First-principles data

At the LAK on r2SCAN geometries level, an O atom (bonded to 1 In, 1 Ga and 1 Zn; 3.82 Å from the defect) at interstitial H (charge -1; as H on metal; nearest metals Ga at 1.6 Å, Ga at 2.1 Å, Zn at 3.3 Å, In at 3.3 Å and Ga at 3.3 Å) in InGaZnO4 (amorphous) (remark: such values missed their lab check; a learned potential made the glass; usually not the lowest form at this charge) shows a quadrupole coupling C_Q of ¹⁷O of 3.35 MHz.